Calculated properties

Within SCAN, Pb2SnSSe2(100) surface (#44) (film 8.4 angstroms in thickness) is found to have an E_vac − E_VBM of 4.57 eV.